Calculated properties

Calculations on Rh$_{3}$Sr$_{3}$Si$_{2}$ in Pnma, No. 62 with r2SCAN yield a states at the Fermi level of 0.51 per eV per atom.